With hybrid DFT (HSE06), we obtain for a neutral gallium vacancy in GaZn3Sr in No. 107 (25-atom cell, from the pure elements) (remark: doubtful: it includes the strain energy of another functional's geometry) a formation enthalpy of 1.2 eV.
With SevenNet-0 (machine-learned potential), we obtain for the neutral hydrogen interstitial in PdLiRbF6 in No. 149 (27-atom cell, from the pure elements) a formation enthalpy of -1.1 eV.